| formula | case | method | remark | result |
|---|---|---|---|---|
| adsorbate-free Ru (0001) facet | C atom (bonded to 2 H and 2 C; one of 2 alike) of intact adsorbed (benzene)(1,3-cyclohexadiene)ruthenium, adsorbate coverage of 0.99 per nm² | PBEsol ΔSCF on r2SCAN+rVV10 geometries | its lab check passed, but had no case like this; partly dissociated, with a bond stretched by over 18%; at best metastable, as a reacted form is lower; the hole is probably overscreened in this small cell; a charge-transfer final state, so the main line may lie higher | C 1s core-electron binding energy (CEBE) from E_F on a scale anchored to one measured line 284.96 eV |
| OH-terminated amorphous HfO2 (6.7 OH nm⁻²) | C atom (bonded to H, C and N; 1.1 Å below the adsorbate-free surface's top heavy atom) of intact adsorbed imidazole, adsorbate coverage of 0.84 per nm² | HSE06 ΔSCF on r2SCAN+rVV10 geometries | its lab check passed, but had no case like this; one small patch, and a learned potential made the glass | C 1s XPS binding energy referred to the vacuum level of the surface before adsorption and calibrated to a single measured peak 290.23 eV |
| Cl-terminated Si(100)-(2×1) (one Cl per dimer atom) | C atom (in C2HF3O2; bonded to 2 O and C, and to Si of the surface) of reacted CF3COOH (inserted into a surface Si-Si bond), adsorbate coverage of 0.85 per nm² | r2SCAN ΔSCF on r2SCAN+rVV10 geometries | other products may be lower | C 1s XPS binding energy referred to the vacuum level of the surface before adsorption and calibrated to a single measured peak 293.08 eV |
| SiO2 (amorphous, dried, strained and exposed Si, free OH: 1.4/nm²) | C atom (in C3H6O; bonded to 3 H and C; 0.2 Å above the adsorbate-free surface's top heavy atom) of reacted acetone (inserted into a surface Si-O bond), adsorbate coverage of 0.69 per nm² | r2SCAN ΔSCF on r2SCAN+rVV10 geometries | its lab check passed, but had no case like this; one small patch, and a learned potential made the glass; the surface is metastable, as it has a lower form; other products may be lower | C 1s XPS binding energy referred to the vacuum level of the surface before adsorption and calibrated to a single measured peak 290.54 eV |
| adsorbate-free Rh (111) facet | C atom (in C2H5; bonded to 2 H and C, and to 2 Rh of the surface; one of 2 alike) of reacted GaEt3 (split into C2H5Ga (on Rh) and 2 × C2H5 (on Rh)), adsorbate coverage of 1.01 per nm² | RPBE ΔSCF on r2SCAN+rVV10 geometries | its lab check passed, but had no case like this; other products may be lower | C 1s core-electron binding energy (CEBE) from E_F on a scale anchored to one measured line 283.94 eV |
| clean Si-Co-Si trilayer-terminated CoSi2(111) | C atom (in C2H3O; bonded to O and C, and to Co of the surface) of reacted acetic acid (split into C2H3O (on Co and Si) and OH (on Si)), adsorbate coverage of 0.91 per nm² | PBEsol ΔSCF on r2SCAN+rVV10 geometries | its lab check passed, but had no case like this; other products may be lower | C 1s core-electron binding energy (CEBE) from E_F on a scale anchored to one measured line 285.28 eV |
| adsorbate-free Mo (110) facet | C atom (in C2H6N; bonded to 3 H and N; one of 2 alike) of the adsorbed product of the step SiMe3(NMe2) → SiMe3* + NMe2*, adsorbate coverage of 0.89 per nm² | PBEsol ΔSCF on r2SCAN+rVV10 geometries | its lab check passed, but had no case like this; the product may have lower forms | C 1s core-electron binding energy (CEBE) from E_F on a scale anchored to one measured line 285.31 eV |
| gaseous bis(cyclopentadienyl)dimethylhafnium (HfCp2Me2) | C atom (bonded to 3 H and Hf; one of 2 alike), free molecule | RPBE ΔSCF on r2SCAN+rVV10 geometries | its lab check passed, but lacked some of these elements | vacuum-referenced C 1s core-level binding energy calibrated against one experimental peak 288.41 eV; XPS chemical shift of C 1s vs. C bonded to 4 H in CH4(g) -2.43 eV |
| clean (010) face of orthorhombic NiSi (Pnma, shortest axis b) | C atom (bonded to 3 H and O) of intact adsorbed MeOH, adsorbate coverage of 0.89 per nm² | RPBE ΔSCF on r2SCAN+rVV10 geometries | its lab check passed, but had no case like this; the thin slab distorts; the surface is metastable, as it has a lower form | C 1s core-electron binding energy (CEBE) from E_F on a scale anchored to one measured line 286.94 eV |
| gaseous dicarbonyl(cyclopentadienyl)(ethyl)ruthenium (RuCpEt(CO)2) | C atom (bonded to 2 H, C and Ru), free molecule | RPBE ΔSCF on r2SCAN+rVV10 geometries | its lab check passed, but lacked some of these elements | vacuum-referenced C 1s core-level binding energy calibrated against one experimental peak 289.40 eV; XPS chemical shift of C 1s vs. C bonded to 4 H in CH4(g) -1.44 eV |
| OH-terminated amorphous InGaZnO4 (6.9 OH nm⁻²) | C atom (in C3H8AlO2; bonded to 3 H and C; one of 2 alike) of the adsorbed product of the step O-AlMe(OiPr)* + H2O → O-Al(OH)(OiPr)* + CH4 (earlier: AlMe2(OiPr) monomer binds at O-H and loses Me as CH4), adsorbate coverage of 0.86 per nm² | r2SCAN ΔSCF on r2SCAN+rVV10 geometries | its lab check passed, but had no case like this; one small patch, and a learned potential made the glass; the surface is metastable, as it has a lower form; the product may have lower forms | C 1s XPS binding energy referred to the vacuum level of the surface before adsorption and calibrated to a single measured peak 289.76 eV |
| bare β-Ga2O3 (010) surface | C atom (in C5HF6O2; bonded to H and 2 C, and to Ga of the surface) of reacted hexafluoroacetylacetone (enol) (split into C5HF6O2 (on Ga and O) and H (on O)), adsorbate coverage of 0.73 per nm² | PBEsol ΔSCF on r2SCAN+rVV10 geometries | its lab check passed, but had no case like this; the surface is metastable, as it has a lower form; other products may be lower | C 1s XPS binding energy referred to the vacuum level of the surface before adsorption and calibrated to a single measured peak 290.51 eV |
| bare α-Al2O3(0001) | C atom (bonded to 3 H and C; C-C 1.47 Å) of intact adsorbed acetylacetone (enol), coverage 0.73 per nm² | HSE06 ΔSCF on r2SCAN+rVV10 geometries | at best metastable, as a reacted form is lower | C 1s XPS binding energy referred to the vacuum level of the surface before adsorption and calibrated to a single measured peak 291.15 eV |
| clean (001)-oriented C54 TiSi2 surface | C atom (bonded to H, O and 2 C) of intact adsorbed AlMe2(OiPr), adsorbate coverage of 0.64 per nm² | RPBE ΔSCF on r2SCAN+rVV10 geometries | its lab check passed, but had no case like this; the thin slab distorts; the surface is metastable, as it has a lower form; a bond of the surface opens | C 1s core-electron binding energy (CEBE) from E_F on a scale anchored to one measured line 286.86 eV |
| adsorbate-free Ir (111) facet | C atom (bonded to H, 2 C and Hf; one of 5 alike) of intact adsorbed HfCp(NMe2)3, adsorbate coverage of 0.98 per nm² | RPBE ΔSCF on r2SCAN+rVV10 geometries | its lab check passed, but had no case like this; the hole is probably overscreened in this small cell; a charge-transfer final state, so the main line may lie higher | C 1s core-electron binding energy (CEBE) from E_F on a scale anchored to one measured line 284.99 eV |
| clean RuAl(110) | C atom (bonded to 3 H and In, and to Ru of the surface; one of 2 alike) of intact adsorbed InMe3, adsorbate coverage of 1.00 per nm² | RPBE ΔSCF on r2SCAN+rVV10 geometries | its lab check passed, but had no case like this; at best metastable, as a reacted form is lower | C 1s core-electron binding energy (CEBE) from E_F on a scale anchored to one measured line 283.39 eV |
| Si0.5Ge0.5(100)-2×1 with 1 ML of H (one on every dimer atom) | C atom (in C5H11O2; bonded to 4 C) of reacted tBuCOOH (turned into C5H11O2 (with H from the slab, on Si)), adsorbate coverage of 0.82 per nm² | r2SCAN ΔSCF on r2SCAN+rVV10 geometries | one random arrangement of the alloy; other products may be lower | C 1s XPS binding energy referred to the vacuum level of the surface before adsorption and calibrated to a single measured peak 289.92 eV |
| (111) face of TiN with a full O adlayer, one-third H-capped, occupying the positions of the missing next N layer | C atom (in C6H18HfN3; bonded to 3 H and N; one of 6 alike) of the adsorbed product of the step O-H* + Hf(NMe2)4 → O-Hf(NMe2)3* + HNMe2, adsorbate coverage of 1.08 per nm² | r2SCAN ΔSCF on r2SCAN+rVV10 geometries | its lab check passed, but had no case like this; an idealized termination; the product may have lower forms; the hole is probably overscreened in this small cell | C 1s core-electron binding energy (CEBE) from E_F on a scale anchored to one measured line 286.32 eV |
| gaseous tris(dimethylamido)(methyl)tin (SnMe(NMe2)3) | C atom (bonded to 3 H and Sn), isolated molecule | RPBE ΔSCF on r2SCAN+rVV10 geometries | - | vacuum-referenced C 1s core-level binding energy calibrated against one experimental peak 289.87 eV; XPS chemical shift of C 1s vs. C bonded to 4 H in CH4(g) -0.97 eV |
| gaseous (tert-butyl)arsine (AsH2(tBu)) | C atom (bonded to 3 C and As), free molecule | r2SCAN ΔSCF on r2SCAN+rVV10 geometries | its lab check passed, but lacked some of these elements | vacuum-referenced C 1s core-level binding energy calibrated against one experimental peak 290.61 eV; XPS chemical shift of C 1s vs. C bonded to 4 H in CH4(g) -0.23 eV; C 1s CLS in the initial-state approximation, relative to C bonded to 4 H in an isolated CH4 molecule 1.35 eV; final-state contribution to the C 1s core-level shift relative to C bonded to 4 H in gas-phase CH4 -1.58 eV |
| clean (-111)-oriented monoclinic ZrO2 surface | C atom (bonded to 2 C and N) of intact adsorbed aniline, adsorbate coverage of 0.75 per nm² | HSE06 ΔSCF on r2SCAN+rVV10 geometries | its lab check passed, but had no case like this | C 1s XPS binding energy referred to the vacuum level of the surface before adsorption and calibrated to a single measured peak 291.31 eV |
| gaseous (3-aminopropyl)triethoxysilane (APTES) | C atom (bonded to 3 H and C; one of 3 alike), free molecule | RPBE ΔSCF on r2SCAN+rVV10 geometries | - | vacuum-referenced C 1s core-level binding energy calibrated against one experimental peak 290.24 eV; XPS chemical shift of C 1s vs. C bonded to 4 H in CH4(g) -0.60 eV |
| gaseous bis(dimethylamino)dimethylsilane (SiMe2(NMe2)2) | C atom (bonded to 3 H and Si; one of 2 alike), free molecule | HSE06 ΔSCF on r2SCAN+rVV10 geometries | - | vacuum-referenced C 1s core-level binding energy calibrated against one experimental peak 289.60 eV; XPS chemical shift of C 1s vs. C bonded to 4 H in CH4(g) -1.24 eV |
| gaseous aniline | C atom (bonded to H and 2 C; C-C 1.39 Å; the higher in binding energy of 2 such; one of 2 alike), free molecule | RPBE ΔSCF on r2SCAN+rVV10 geometries | - | vacuum-referenced C 1s core-level binding energy calibrated against one experimental peak 289.96 eV; XPS chemical shift of C 1s vs. C bonded to 4 H in CH4(g) -0.88 eV |